Simulation summary

[GGA-PBEsol] In5AlP2As4 in R3: shear sound speed (polycrystalline) = 2.414 km/s, Debye temperature from elastic wave velocities = 270.0 K
[GGA-PBEsol] Li4IClBr2 in I-4: shear sound speed (polycrystalline) = 1.465 km/s, Debye temperature from elastic wave velocities = 168.0 K
[SevenNet-0 (machine-learned potential)] Mn3PdPt2Ni6 in C2/m: shear sound speed (polycrystalline) = 2.212 km/s, Debye temperature from elastic wave velocities = 317.7 K
[PET-MAD-S 1.6 (machine-learned potential)] Mg3CdTe2S2 in Cmm2: shear sound speed (polycrystalline) = 2.080 km/s, Debye temperature from elastic wave velocities = 228.3 K
[PET-OMAD-S (machine-learned potential)] Mg4AgPt3Sb4 in P-43m: shear sound speed (polycrystalline) = 1.911 km/s, Debye temperature from elastic wave velocities = 231.2 K
[GGA-PBEsol] AgCuZn2 in Pmmn: shear sound speed (polycrystalline) = 1.784 km/s, Debye temperature from elastic wave velocities = 250.5 K
[GGA-PBEsol] GaAlNP in Cc: shear sound speed (polycrystalline) = 4.200 km/s, Debye temperature from elastic wave velocities = 565.3 K
[GGA-PBEsol] NaAuSrSe2 in P2/c: shear sound speed (polycrystalline) = 1.551 km/s, Debye temperature from elastic wave velocities = 173.0 K
[GGA-PBEsol] V2Mn3Al in P4/mmm: shear sound speed (polycrystalline) = 3.840 km/s, Debye temperature from elastic wave velocities = 561.6 K
[GGA-PBEsol] Mn3Al2Sn in P-3m1: shear sound speed (polycrystalline) = 2.295 km/s, Debye temperature from elastic wave velocities = 326.5 K
[HSE06] TaWGe2 in Pm: shear sound speed (polycrystalline) = 2.165 km/s, Debye temperature from elastic wave velocities = 285.1 K
[GGA-PBEsol] Co4CdInGe4 in C2/m: shear sound speed (polycrystalline) = 2.286 km/s, Debye temperature from elastic wave velocities = 311.8 K
[GGA-PBEsol] ZnCd3C4N8 in R-3m: shear sound speed (polycrystalline) = 2.337 km/s, Debye temperature from elastic wave velocities = 339.4 K
[GGA-PBEsol] Li2ThPbSe4 in P2/m: shear sound speed (polycrystalline) = 1.744 km/s, Debye temperature from elastic wave velocities = 199.4 K
[GGA-PBEsol] GeSi7C8 in P-4m2: shear sound speed (polycrystalline) = 7.097 km/s, Debye temperature from elastic wave velocities = 1061 K
[PET-OMat-S (machine-learned potential)] AgCuTlInSe4 in I-4: shear sound speed (polycrystalline) = 1.647 km/s, Debye temperature from elastic wave velocities = 181.9 K
[r²SCAN] KCaYF6 in P-6: shear sound speed (polycrystalline) = 3.202 km/s, Debye temperature from elastic wave velocities = 450.4 K
[GGA-PBEsol] Mg3CdO4 in Pmm2: shear sound speed (polycrystalline) = 3.286 km/s, Debye temperature from elastic wave velocities = 476.0 K
[GGA-PBEsol] Mg2Bi2S4BrCl in Cm: shear sound speed (polycrystalline) = 2.212 km/s, Debye temperature from elastic wave velocities = 258.1 K
[HSE06] Ba2Cd2Au4ZnAg in C222: shear sound speed (polycrystalline) = 1.112 km/s, Debye temperature from elastic wave velocities = 127.7 K
[LDA] Hg3PbSe4 in P-43m: shear sound speed (polycrystalline) = 0.768 km/s, Debye temperature from elastic wave velocities = 83.72 K
[GGA-PBEsol] Al4N3P in Cm: shear sound speed (polycrystalline) = 5.083 km/s, Debye temperature from elastic wave velocities = 724.6 K
[GGA-PBEsol] Na2SnZrSe3S in Pm: shear sound speed (polycrystalline) = 2.373 km/s, Debye temperature from elastic wave velocities = 273.1 K
[PET-OMAD-S (machine-learned potential)] Nb4V2Cu3Au in Amm2: shear sound speed (polycrystalline) = 2.188 km/s, Debye temperature from elastic wave velocities = 299.1 K